First-principles data

compound, space group, system, theory, remark, result
In3Ga2AlSb6, P-4m2, "B substituting for Ga, 1 in 4", r²SCAN, -, lattice constant a 4.433 Å; lattice constant c 18.90 Å; mean distance from the doped site to its 4 nearest neighbours 2.375 Å; change in volume per atom -3.350 %
PbGeTeO6, P312, "(11-20) surface, 10.2 Å film", LDA, -, electron affinity 4.9 eV
Nb-Mo compound NbMo2, "I4/mmm, tetragonal", "(110) surface plane, t_film = 6.7 Å", r²SCAN, -, density of states within about 0.2 eV of the Fermi level 0.963 states/eV per atom
Pd-Cu-Sn compound PdCuSn4, "Fmmm, orthorhombic", "neutral boron interstitial defect (B_i), 24-atom simulation cell", r2SCAN+D3(BJ)-ATM, -, density of states within about 0.4 eV of the Fermi level 0.385 states/eV per atom
half-Heusler HfRhAs, -, -, r2SCAN+SOC, -, volume 18 Å³ per atom
cesium lutetium telluride CsLuTe2, "P6_3/mmc, hexagonal", -, PBEsol, -, lowest optical phonon at the zone centre (negative if imaginary) 26.09 cm⁻¹
Bi3SbO6, "Pc, monoclinic", -, evGW@r2SCAN, -, calculated band gap 3.0 eV
Ni-Cu-In compound Ni2CuIn, "I-4m2, tetragonal", "neutral nickel vacancy (V_Ni) (site 2 of 2), 32-atom host supercell, chemical potentials taken from the elemental phases", HSE06, doubtful: it includes the strain energy of another functional's geometry, formation energy 0.5 eV
Fe2Rh8Zn2Sn3Pb, "I4/mmm, tetragonal", -, PBEsol, -, formation energy -0.3 eV per atom
Y-Au-Zn compound Y2AuZn7, "C222, orthorhombic", "zinc-site indium (In_Zn) (site 2 of 5), 1 out of 21", HSE06, -, density of states within about 0.4 eV of the Fermi level 0.428 states/eV per atom
Ca-Au-Ag-Al compound Ca2Au4AgAl3, "C222, orthorhombic", "aluminum-site indium (In_Al) (5-fold site), 1 out of 9", HSE06, -, density of states within about 0.4 eV of the Fermi level 0.348 states/eV per atom
CdSnZnO3, P21/m, "Cu substituting for Zn, 1 in 4", PBEsol+SOC, -, "net spin moment of the cell 0.997 μB; largest spin moment on one atom 0.529 μB; largest orbital moment on one atom, in size 0.031 μB"
cesium scandium cadmium bromide CsScCdBr6, "P312, trigonal", -, PBEsol, -, volume 38 Å³ per atom
BaCuGe3, I4mm, "(100) surface, 4.5 Å film", PBEsol, -, density of states within about 0.2 eV of the Fermi level 0.593 states/eV per atom
CsZnCdBO3Cl2, "R3, rhombohedral", -, r2SCANh, -, calculated band gap 4.5 eV
Ag2TeI4(100) slab, "I4/m, tetragonal", t_film = 8.0 Å, WC, -, electron affinity 4.7 eV
yttrium silver zirconium sulfide YAgZrS4, "Imma, orthorhombic", -, SCAN, -, calculated band gap 0.9 eV
MoRu3Si2, P4/mmm, "Mn substituting for Ru (13-fold site), 1 in 12", r²SCAN, -, density of states within about 0.4 eV of the Fermi level 0.458 states/eV per atom
CsYbI3, Pnma, "(001) surface, 4.2 Å film", PBEsol, -, mean distance to the nearest neighbour 3.144 Å; distance between the film's outermost nuclei 2.815 Å; shortest distance between two atoms 2.960 Å
barium silver silicide BaAgSi, "Immm, orthorhombic", "(100) surface plane, t_film = 4.5 Å", PBEsol, -, surface energy 0.8 J/m²
Mn-Fe-Co-Ni compound MnFe2Co8Ni, "Cmm2, orthorhombic", "(010) surface plane, t_film = 5.2 Å", MACE-MPA-0 (machine-learned potential), -, surface energy 2.6 J/m²
cobalt palladium sulfide Co8PdS8, "I4/mmm, tetragonal", "cobalt-site zinc (Zn_Co), 1 out of 16", MACE-MPA-0 (machine-learned potential), -, substitution energy 0.9 eV
CrZnSF5, "P1, triclinic", -, r²SCAN, -, largest spin moment on one atom 2.540 μB
ScHfCu, P4/nmm, -, PBEsol, -, formation energy -0.1 eV per atom